{"formula": "bimolecular surface step from Al(CH3CH(CH2)CH3)2* + TiF4* to Al(CH3CH(CH2)CH3)2F* + TiF3* on Al3Ti(110) terminated by Al atoms", "xc": "harmonic transition-state theory on RPBE//rev-vdW-DF2", "remark": "the barrier may be too low, as DFT didn't follow the whole path", "log₁₀(k_1/s⁻¹), forward step, per site with θ = 1 for each adsorbed reactant, T = 200 °C": -0.1, "log₁₀(k_1/s⁻¹), forward step, per site with θ = 1 for each adsorbed reactant, T = 300 °C": 2.3, "log₁₀(k_1/s⁻¹), forward step, per site with θ = 1 for each adsorbed reactant, T = 400 °C": 3.9, "log10 of the reverse rate constant in s⁻¹ at 300 °C, per site at unit coverages": 7.6}
{"formula": "corundum (Al2O3)", "case": "substitutional Os on the Al site, net spin 1 μB at charge -2 and 0 μB at charge -3", "xc": "r²SCAN", "remark": "one charge is never the lowest (negative U); such energies were too low in their lab check", "vertical photoionisation energy for electron release from charge state -3 [eV]": 3.53, "vertical emission energy for recombination of a valence band hole with the defect in charge state -3 [eV]": 3.62}
{"formula": "GaN", "case": "vacancy-B pair (V_Ga–B_Ga), charge -2, spin 1/2, about C1 symmetry, nucleus: Ga with 4 N at 1.93 to 1.99 Å, 1.99 Å from the atom with the most spin", "xc": "HSE", "⁶⁹Ga quadrupolar coupling constant C_Q [MHz]": 17.5, "EFG asymmetry parameter η": 0.08, "spin density integrated over the atom's Voronoi cell [electrons]": -0.007, "s-orbital spin population in the atom's PAW sphere [electrons]": -0.006, "atomic p spin population ρ_p (PAW sphere) [electrons]": -0.012, "d-orbital spin population in the atom's PAW sphere [electrons]": 0.007}
{"formula": "reaction [Al(C2H3O2)(H2O)5]²⁺ ⇌ [Al(C2H3O2)(OH)(H2O)4]⁺ + H⁺ in aqueous solution", "case": "ligand, in any protonation state: acetate", "xc": "ωB97M-V/SMD//B3LYP-D4 with 12 explicit outer waters plus a DLPNO-CCSD(T) correction found without them", "remark": "the same calculation in ωB97M-V/SMD missed its lab check; the method's mean absolute error on like measurements is 1.9 log units", "negative base-10 logarithm of the acid dissociation constant at 25 °C": 4.0}
{"formula": "a-InGaZnO4 obtained at a quenching rate of 270 K ps⁻¹", "case": "Ga atom (bonded to 4 O at 1.81 to 1.86 Å), defect-free, quenched sample 6", "xc": "LAK on r²SCAN geometries", "remark": "such values missed their lab check; a learned potential made the glass", "⁷¹Ga quadrupolar coupling constant C_Q [MHz]": 15.3}
{"formula": "4H-SiC(000-1) covered by adsorbed hydrogen", "case": "neutral S atom on C's site, 0.98 nm² cell", "xc": "r²SCAN+rVV10", "remark": "a state is metallic, and so sensitive to the k-mesh", "Hirshfeld charge of the S atom (in the top atomic layer, without that site's H) [e]": -0.01}
{"formula": "polar orthorhombic Hf0.5Zr0.5O2 (space group 29) with cation-site Dy at 6.25% and compensating O vacancies on 1.56% of the O sublattice", "case": "stress-free, one quasi-random Hf15Zr15Dy2O63 cell, uniform polarization reversal through the tetragonal structure", "xc": "r²SCAN", "remark": "not checked against measurements", "polarization switching barrier [meV per formula unit]": 48.3, "energy of the polarization-reversed state with respect to the starting state, for a fixed dopant arrangement [meV per formula unit]": 17.6, "half the switched polarization along c [μC/cm²]": 47.2}
{"formula": "Zn-decorated (10-12)[1-210] symmetric tilt grain boundary in hcp Ru", "case": "substituting for Ru, 5.84 solute atoms per nm²", "xc": "LAK + Landauer transport", "remark": "the same calculation in r2SCAN missed its lab check on pure metals' clean boundaries; may not be converged", "solute-induced increase in specific grain boundary resistance [fΩ m²]": 0.179, "RA product [fΩ m²]": 0.729, "average reflection probability R [%]": 56.0, "G/A (Landauer) [×10¹⁵ S/m²]": 0.7685}
{"formula": "aqueous cleavage of the Si-O bond of Si(CH3)3-OSi(OH)3 (a cluster model of a silylated oxide or low-k film) by water (helped by NH4⁺)", "case": "3 further explicit waters, etchant at 1 mol/L, direct path with no adduct", "xc": "ωB97M-V/SMD//B3LYP-D4", "remark": "this method missed its lab check", "gas-phase electronic contribution to ΔG‡ at 25 °C [kJ mol⁻¹]": 29.5, "continuum solvation correction ΔΔG_solv to the free-energy barrier at 25 °C [kJ mol⁻¹]": 43.3, "ΔZPE term of the free-energy barrier ΔG‡ at 25 °C [kJ mol⁻¹]": 0.4, "thermal enthalpy contribution to ΔG‡ at 25 °C [kJ mol⁻¹]": -0.2, "entropic barrier −TΔS‡ at 25 °C [kJ mol⁻¹]": 54.8}
{"formula": "antipolar orthorhombic HfO2 (space group Pbca) in which gadolinium and scandium substitute for 6.25% and 6.25% of the cations, respectively, and 3.12% of the oxygen sites are left empty to compensate", "case": "stress-free, one quasi-random Hf28Gd2Sc2O62 cell", "xc": "r²SCAN+rVV10", "remark": "not checked against measurements", "relative energy (polar Pca2_1 phase = 0) [meV per formula unit]": -9.9}
{"formula": "the reaction Cu(acac)2* → Cu(CH3C(O)CHC(CH2)O)(acac)* + H* on Al-terminated θ-CuAl2(001) precovered with 1.1 acac per nm²", "case": "1.83 nm² cell, acac: acetylacetonate", "xc": "rev-vdW-DF2", "TS C···H distance (bond cleavage) [angstrom]": 1.68, "imaginary frequency of the transition state (magnitude, rigid slab) [cm^-1]": 940, "net adsorbate charge at the transition state from Bader analysis [e]": -4.38, "ΔZPE‡ (forward) [eV]": -0.17}
{"formula": "monoclinic HfO2", "sg": "P21/c, No. 14", "case": "W interstitial, charge +2", "xc": "r²SCAN", "remark": "such values missed their lab check, which had only other elements; the frozen core may make Hf's shifts 10 to 20% too large", "initial-state shift in Hf 4f core-electron binding energy (ΔCEBE) from its perfect-crystal value, for a single atom 3.4 Å from the defect center [eV]": 0.51}
{"formula": "α-quartz SiO2", "sg": "P3221", "case": "C on O's site next to P on Si's site, charge 0, spin 1/2, about C1 symmetry, nucleus: C with 1 P at 1.64 Å and 1 Si at 1.77 Å, part of the defect and with the most spin", "xc": "HSE", "¹³C isotropic hyperfine parameter a_iso [MHz]": 58.1, "b(¹³C) (where A∥ = a + 2b) [MHz]": 65.7, "spin density integrated over the atom's Voronoi cell [electrons]": 0.786, "s-orbital spin population in the atom's PAW sphere [electrons]": 0.021, "atomic p spin population ρ_p (PAW sphere) [electrons]": 0.366}
{"formula": "gas-phase reaction Hf(CH3O)3Cp + cyclo[OSiH2OSiH2OSiH2] → Hf(OSiH2OSiH2OSiH2OCH3)(CH3O)2Cp", "case": "second reactant: a molecular model of a siloxane ring of three Si; surface modeled: silica", "xc": "transition-state theory with Eckart tunneling on r²SCAN-D4//ωB97X-D3(BJ)", "remark": "not checked against measurements; overstated, as the saddle lies below the reactants", "log10 k at 100 °C (high-pressure limit, k in cm³ molecule⁻¹ s⁻¹)": -13.4, "log10 k at 200 °C (high-pressure limit, k in cm³ molecule⁻¹ s⁻¹)": -14.1, "log10 k at 300 °C (high-pressure limit, k in cm³ molecule⁻¹ s⁻¹)": -14.6, "log10 k at 400 °C (high-pressure limit, k in cm³ molecule⁻¹ s⁻¹)": -14.8}
{"formula": "cubic ScAl", "sg": "Pm-3m, No. 221", "case": "Al vacancy", "xc": "RPBE + dilute-defect thermodynamics", "remark": "the same calculation in r2SCAN missed its lab check on diffusion in compounds", "effective formation energy at 300 °C in the stoichiometric crystal [eV]": 0.79, "effective defect formation energy E_f,eff from the local Arrhenius slope of concentration at 300 °C, off-stoichiometric with 0.2 at.% excess Al [eV]": 1.31, "effective defect formation energy E_f,eff from the local Arrhenius slope of concentration at 300 °C, off-stoichiometric with 0.2 at.% excess Sc [eV]": 0.44}
{"formula": "polar o-Hf0.5Zr0.5O2 co-doped on the cation sublattice with Gd (12.5%) and Nb (12.5%)", "case": "stress-free, one quasi-random Hf12Zr12Gd4Nb4O64 cell, uniform polarization reversal with the polar and spacer layers swapping roles", "xc": "r²SCAN+rVV10", "remark": "not checked against measurements", "polarization switching barrier [meV per formula unit]": 28.6, "energy of the polarization-reversed state with respect to the starting state, for a fixed dopant arrangement [meV per formula unit]": -9.8, "half the switched polarization along c [μC/cm²]": 52.2}
{"formula": "polar orthorhombic Hf0.5Zr0.5O2 (space group 29) with cation-site Ca at 3.12% and compensating O vacancies on 1.56% of the O sublattice", "case": "(111) film at +2% biaxial strain, one quasi-random Zr16Hf15CaO63 cell, single domain, axis 1 the long one and 3 along the polarization as counted from fluorite", "xc": "GGA-PBEsol", "remark": "not checked against measurements", "effective d33 of a film clamped by its substrate, along the film normal [pm/V]": 0.38}
{"formula": "addition reaction MoO2I2 + Si2H6 → MoO(SiH3O)(SiH3)I2 in the gas phase", "xc": "ωB97M-V//ωB97X-D3(BJ)", "remark": "not checked against measurements", "enthalpic barrier at 298 K from infinitely separated reactants along the singlet reaction path [kJ mol⁻¹]": 124.0}
{"formula": "gas-phase oxidative addition Rh(C2H4)2(acac) + H2 → RhH2(C2H4)2(acac)", "case": "acac: acetylacetonate", "xc": "PBE0-D3(BJ)//ωB97X-D3(BJ)", "remark": "the same calculation in ωB97M-V missed its lab check on transition metals' reaction enthalpies", "enthalpy change from reactants to products at 298 K [kJ mol⁻¹]": 32.6}
{"formula": "gas-phase ion-pair formation e⁻ + C6H5Br → Ph⁺ + Br⁻ + e⁻", "case": "parent molecule: bromobenzene", "xc": "PBE0-D3(BJ)//ωB97X-D3(BJ)", "remark": "not checked against measurements", "0 K thermochemical limit for the reaction [eV]": 8.47}
{"formula": "CH2NH2(ads) → CHNH2(ads) + H(ads) on IrAl(110) with mixed Al/Ir termination", "xc": "optB88-vdW//rev-vdW-DF2", "remark": "the same calculation in rev-vdW-DF2 missed its lab check", "intrinsic activation energy of the surface step, from the adsorbed reactant [eV]": 0.68}
{"formula": "polar orthorhombic HfO2 (space group 29) with cation-site Mg at 3.12% and compensating O vacancies on 1.56% of the O sublattice", "case": "(111) film at -1% biaxial strain, one quasi-random Hf31MgO63 cell, single domain, axis 1 the long one and 3 along the polarization as counted from fluorite", "xc": "r²SCAN", "remark": "not checked against measurements", "e33 [C/m²]": -1.26, "e31 [C/m²]": -1.47, "e32 [C/m²]": -1.40, "e15 [C/m²]": -0.24, "e24 [C/m²]": 0.62}
{"formula": "the aqueous cleavage of the Ga-O bond of Ga(OH)2(H2O)-OSn(OH)3 (a cluster model of an oxide of In, Ga, Zn or Sn, such as IGZO or ITO) by water", "case": "3 further explicit waters, in pure water, hydrolysis", "xc": "ωB97M-V/SMD//B3LYP-D4", "remark": "this method missed its lab check; the metal has fewer neighbors than in many solids, so may react far more easily than its film; the metal may hold too few waters; ωB97M-V's barriers on metals are below measured ones; forms with a further bridge, which can be much lower, were left out", "gas-phase electronic contribution to ΔG‡ at 25 °C [kJ mol⁻¹]": 17.3, "continuum solvation correction ΔΔG_solv to the free-energy barrier at 25 °C [kJ mol⁻¹]": 16.3, "ΔZPE term of the free-energy barrier ΔG‡ at 25 °C [kJ mol⁻¹]": -5.9, "thermal enthalpy contribution to ΔG‡ at 25 °C [kJ mol⁻¹]": -1.6, "entropic barrier −TΔS‡ at 25 °C [kJ mol⁻¹]": 2.6}
{"formula": "displacement of one H2O from aqueous [Fe(H2O)6]³⁺ by F⁻ to form [FeF(H2O)5]²⁺", "xc": "r²SCAN-D4/SMD//B3LYP-D4 with no outer waters", "remark": "the same calculation in ωB97M-V/SMD missed its lab check; the method's mean absolute error on like measurements is 8.8 log units", "log10 of the stability constant at 25 °C": 27.1}
{"formula": "polar o-HfO2 co-doped on the cation sublattice with Y (6.25%) and Ta (6.25%)", "case": "(001) film at 0% biaxial strain, one quasi-random Hf28Y2Ta2O64 cell, single domain, axis 1 the long one and 3 along the polarization as counted from fluorite", "xc": "GGA-PBEsol", "remark": "not checked against measurements", "e33 [C/m²]": -1.36, "e31 [C/m²]": -1.59, "e32 [C/m²]": -1.40, "e15 [C/m²]": -0.22, "e24 [C/m²]": 0.71}
{"formula": "Ge in place of Ga with additional H near the interface of amorphous SiO2 atop amorphous InGaZnO4 in model 2", "case": "4.1 Å into the amorphous InGaZnO4 from interface 1", "xc": "r²SCAN", "remark": "one site in one model; not checked against measurements", "energy required to remove the H atom to a free atom, with the Fermi level at the VBM of amorphous InGaZnO4 [eV]": 4.19, "binding energy of H relative to a free H atom (positive if bound), Fermi level at midgap of amorphous InGaZnO4 [eV]": 3.43, "H binding energy with E_F at the conduction band edge of a-InGaZnO4 (free-atom reference, positive = bound) [eV]": 2.68}
{"formula": "IrSi", "sg": "Pnma", "case": "free-standing 0.58 nm diameter [010] nanowire, 6 atoms per repeat, as Ir3Si3", "xc": "r²SCAN", "remark": "magnetic here, unlike the bulk, perhaps spuriously", "mean relative bond-length change Δd/d_0 on relaxing the ideal bulk-truncated structure [%]": -2.5, "maximum transverse internuclear separation d_max in the wire [angstrom]": 4.0}
{"formula": "ClF3 on clean Mo(110)", "case": "coverage 0.89 per nm², reacted: split into Cl (on Mo) and 3 × F (on Mo), 3 Cl-F bonds opened", "xc": "rev-vdW-DF2", "length of the shortest adsorbate-to-surface Cl-Mo bond [angstrom]": 2.49}
{"formula": "the gas-phase dissociation SiH2(OMe2) → SiH2 + Me2O", "xc": "r²SCAN-D4//ωB97X-D3(BJ)", "remark": "not checked against measurements", "BDE(0 K) [eV]": 0.91}
{"formula": "silylation channel of the gas-phase ScCl3 + SiH2Cl2 reaction leading to Sc(SiHCl2)Cl2 + HCl", "xc": "ωB97X-D3(BJ)", "length of the reacting Sc–Cl bond in the first reactant [angstrom]": 2.27, "Sc–Cl Mayer bond order in the first reactant (reacting bond)": 1.09, "Hirshfeld atomic charge on scandium in reactant 1 [e]": 0.70, "H–Si interatomic distance for the bond undergoing reaction in the second reactant [angstrom]": 1.47, "Mayer's bond order for the reacting hydrogen-silicon bond in the second-listed reactant": 0.94}
{"formula": "one Au atom on free-standing pristine monolayer InSe", "xc": "HSE06+rVV10 on r²SCAN+rVV10 geometries", "remark": "the same calculation in r2SCAN+rVV10 missed its lab check", "E_sheet + E_free atom − E_sheet+atom at the most stable site [eV]": 1.95}
{"formula": "amorphous In-Ga-Zn-O (In:Ga:Zn = 3:1:2)", "case": "Zn atom (bonded to 5 O at 1.94 to 2.29 Å), defect-free, quenched sample 2", "xc": "r²SCAN with semicore states", "remark": "such values missed their lab check; a learned potential made the glass", "C_Q (e²qQ/h) of ⁶⁷Zn [MHz]": 26.8}